We ran r²SCAN on tetragonal Ca2RuRh3Si4 [P-4m2] and found that its mean Bader charge on calcium atoms is 1.42 e, its mean Bader charge on ruthenium atoms is -1.03 e, its mean Bader charge on rhodium atoms is -1.06 e and its mean Bader charge on silicon atoms is 0.34 e.